Computed values

compound & symmetry & functional & result \\
\hline
KBiS2 & R-3m & r2SCAN+rVV10 & change of the mean refractive index with pressure 6.76 10⁻³ per GPa; largest stress-optic coefficient 40.58 per TPa; largest acousto-optic figure of merit for longitudinal sound 14.14 10⁻¹⁵ s³/kg; largest Brillouin figure n⁷p²/ρv 524 10⁻⁹ m² s/kg \\
Tl$_5$SrTiNbSe$_8$ & P2$_1$ & r2SCAN+rVV10 & change of the mean refractive index with pressure 115.79 10⁻³ per GPa; largest stress-optic coefficient 55.81 per TPa; largest acousto-optic figure of merit for longitudinal sound 608.32 10⁻¹⁵ s³/kg; largest Brillouin figure n⁷p²/ρv 6149 10⁻⁹ m² s/kg \\
ordered Cs$_{0.5}$K$_{0.5}$I & P4/mmm & r2SCAN+rVV10 & change of the mean refractive index with pressure 39.50 10⁻³ per GPa; largest stress-optic coefficient 33.1 per TPa; largest acousto-optic figure of merit for longitudinal sound 36.80 10⁻¹⁵ s³/kg; largest Brillouin figure n⁷p²/ρv 295.1 10⁻⁹ m² s/kg \\
Al$_2$O$_4$Zn spinel & - & r2SCAN meta-GGA & change of the mean refractive index with pressure -1.26 10⁻³ per GPa; largest stress-optic coefficient 2.76 per TPa; largest acousto-optic figure of merit for longitudinal sound 0.46 10⁻¹⁵ s³/kg; largest Brillouin figure n⁷p²/ρv 3.8 10⁻⁹ m² s/kg \\
In(TeO3)Br & Pnma & r2SCAN+rVV10 & change of the mean refractive index with pressure 27.25 10⁻³ per GPa; largest stress-optic coefficient 18.6 per TPa; largest acousto-optic figure of merit for longitudinal sound 52.30 10⁻¹⁵ s³/kg; largest Brillouin figure n⁷p²/ρv 812 10⁻⁹ m² s/kg \\
As$_3$Bi$_4$O$_{16}$Ta & P-4 & r2SCAN+rVV10 & change of the mean refractive index with pressure -0.56 10⁻³ per GPa; largest acousto-optic figure of merit for longitudinal sound 1.21 10⁻¹⁵ s³/kg; largest Brillouin figure n⁷p²/ρv 18.6 10⁻⁹ m² s/kg \\
Cs$_2$HgSiTe$_4$ & C2 & r2SCAN+rVV10 & change of the mean refractive index with pressure 140.92 10⁻³ per GPa; largest stress-optic coefficient 102.49 per TPa; largest acousto-optic figure of merit for longitudinal sound 860.40 10⁻¹⁵ s³/kg; largest Brillouin figure n⁷p²/ρv 4373 10⁻⁹ m² s/kg \\
Na$_3$SbTe$_3$ & R3c & r2SCAN+rVV10 & change of the mean refractive index with pressure 118.42 10⁻³ per GPa; largest stress-optic coefficient 169.2 per TPa; largest acousto-optic figure of merit for longitudinal sound 1798.61 10⁻¹⁵ s³/kg; largest Brillouin figure n⁷p²/ρv 3368 10⁻⁹ m² s/kg \\
NaBiW$_2$O$_8$ (sodium bismuth tungsten oxide) & P-1 & r2SCAN+rVV10 & change of the mean refractive index with pressure 14.23 10⁻³ per GPa; largest stress-optic coefficient 13.9 per TPa; largest acousto-optic figure of merit for longitudinal sound 17.42 10⁻¹⁵ s³/kg; largest Brillouin figure n⁷p²/ρv 449 10⁻⁹ m² s/kg \\
Mg$_2$HgZnTe$_4$ (magnesium mercury zinc telluride) & I-4 & r2SCAN+rVV10 & change of the mean refractive index with pressure -3.92 10⁻³ per GPa; largest stress-optic coefficient 36.94 per TPa; largest acousto-optic figure of merit for longitudinal sound 11.61 10⁻¹⁵ s³/kg; largest Brillouin figure n⁷p²/ρv 20.4 10⁻⁹ m² s/kg \\
calcium ferrite-type O$_4$Sc$_2$Sr & - & r2SCAN meta-GGA & change of the mean refractive index with pressure 0.93 10⁻³ per GPa; largest stress-optic coefficient 1.18 per TPa; largest acousto-optic figure of merit for longitudinal sound 0.11 10⁻¹⁵ s³/kg; largest Brillouin figure n⁷p²/ρv 13.1 10⁻⁹ m² s/kg \\
BaSr2Pt3H12 & C2/c & r2SCAN+rVV10 & change of the mean refractive index with pressure 21.79 10⁻³ per GPa; largest stress-optic coefficient 19.25 per TPa; largest acousto-optic figure of merit for longitudinal sound 42.20 10⁻¹⁵ s³/kg; largest Brillouin figure n⁷p²/ρv 554.3 10⁻⁹ m² s/kg \\